Computed values

[DFT-PBEsol] Bi2LaAlO6 (space group P4/mmm): optical reflectivity at a wavelength of 589 nm = 42.42 %, index of refraction n for 589 nm light = 3.818, Im(ñ) at 589 nm = 1.820, index of refraction n for 193 nm light = 0.650, Im(ñ) at 193 nm = 0.716
[DFT-HSE06] Zn4NbTi (space group F-43m, #216) (remark: doubtful: it includes the strain energy of another functional's geometry): formation energy per atom = -0.1 eV atom⁻¹
[DFT-r2SCAN] Ca6Eu (space group R-3, #148): spin polarization around the Fermi energy = 13.61 %, highest spin moment of any atom = 6.699 μ_B
[DFT-r2SCAN] AlIr4Ti5 (space group P4/mmm, #123): formation energy per atom = -0.8 eV atom⁻¹
[M06-SX] A15 OsCr3: calculated electronic band gap = 0.0 eV; vs measured: band gap 0 eV (A15, a metal, no gap)
[SOGGA11] CoLa2MgO6 (space group R-3, #148), uniaxially strained by +0.8% along [0001]: net magnetic moment μ = 0.1 Bohr magnetons per atom
[HISS] Ni4LaSb2 (space group R-3m, #166): mean atomic volume = 17 A^3/atom
[DFT-PBEsol] Sc3La3P2As3Sb (space group Cm, #8): calculated electronic band gap = 0.0 eV
[PET-OMAD-S (machine-learned potential)] ordered Cd0.6Hg0.4S (space group Imm2, #44): mean atomic volume = 25 A^3/atom
[r²SCAN+D3(BJ)] C22H18O2 (space group P-1, #2), under 1 GPa pressure (remark: doubtful): electron effective mass = 7.03 m_0
[DFT-r2SCAN] Co2FeSi (space group P4/mmm, #123): mean atomic volume = 11 A^3/atom
[SevenNet-l3i5 (machine-learned potential)] SnHgPb2Te4 (space group P2/m, #10) (remark: without LO-TO splitting): highest optical phonon frequency at Γ = 106 1/cm
[GW (G0W0 from HSE06)] MgAgAlSe3 (space group Cm), -2% uniaxial strain along [010]: calculated smallest direct gap = 2.475 eV
[DFT-PBEsol] HfPbO3 (space group Amm2, #38), using the PbTiO3 cell parameters: electron effective mass = 0.28 m_0
[DFT-PBEsol] CsNpCuS3 (space group Cmcm), +1% uniaxial strain along [010]: net magnetic moment μ = 0.5 Bohr magnetons per atom
[DFT-HSE06] CuTiSi (space group P63/mmc, #194): elastic constant C33 = 221.7 GPa, elastic constant C44 = 93.18 GPa, Poisson's ratio (Voigt–Reuss–Hill average) = 0.262, longitudinal acoustic velocity (polycrystalline average) = 6.976 km/s, transverse elastic wave velocity in the polycrystal = 3.964 km/s, elastic Debye temperature θD = 550.3 K